Cs4Na3LiSe4 (space group I-42m); LDA; volume 29.9 Å³ per atom